{"formula": "AsBiGe2P2Sn2Zn2", "sg": "P1, #1", "case": "superlattice period 2 + 2", "xc": "DFT (PBEsol)", "volume per atom [A^3/atom]": 22.7}
{"formula": "Cu2GaRuSc4", "sg": "R-3m, #166", "xc": "PBEsol+DMFT", "largest paramagnetic-state d-shell local moment at long times [μ_B]": 0.062, "max. instantaneous d moment [μ_B]": 1.434, "effective mass enhancement": 1.012}
{"formula": "Ba2MgCu3Sb2P2", "sg": "Pmm2", "case": "1 + 1 superlattice", "xc": "HSE06 hybrid DFT", "density of states within about 0.4 eV of the Fermi energy [states/eV per atom]": 0.113}
{"formula": "Ba2MoO8W", "sg": "P2/c, #13", "case": "superlattice period 2 + 2", "xc": "HSE12s", "calculated band gap Eg [eV]": 5.78}
{"formula": "AlInPt", "sg": "P4/mmm, #123", "case": "superlattice period 2 + 2", "xc": "DFT (PBEsol)", "calculated band gap Eg [eV]": 0.00}
{"formula": "NiSi2", "sg": "Fm-3m, #225", "xc": "RPA@r²SCAN", "heat of formation [eV/atom]": -0.22, "measured": "formation enthalpy = -94.2 kJ/mol (298 K)"}
{"formula": "CNZr2", "sg": "Pmmm, #47", "case": "superlattice period 3 + 3", "xc": "PET-MAD-S 1.6 (machine-learned potential)", "bulk modulus B [GPa]": 213}
{"formula": "MgSe4Sr3", "sg": "P4/mmm, #123", "xc": "PET-MAD-S 1.6 (machine-learned potential)", "bulk modulus B [GPa]": 48}
{"formula": "AlCu", "sg": "Pm-3m, #221", "xc": "r2SCAN meta-GGA", "heat of formation [eV/atom]": -0.17, "measured": "AlCu (C2/m): formation enthalpy = -9.8 kcal/mol (298 K)"}
{"formula": "AlCoMnRh", "sg": "F-43m, #216", "xc": "SevenNet-l3i5 (machine-learned potential)", "heat of formation [eV/atom]": -0.53}
{"formula": "Ga2K2O2STe", "sg": "Pmm2, #25", "case": "superlattice period 1 + 1", "xc": "PBEsol+D3(BJ)", "remark": "doubtful: the k-mesh, or the interpolation on it, may be too coarse", "density of states within about 0.4 eV of the Fermi energy [states/eV per atom]": 0.152}
{"formula": "AlGa", "sg": "Amm2, #38", "case": "superlattice period 3 + 3", "xc": "r2SCAN meta-GGA", "volume per atom [A^3/atom]": 17.6}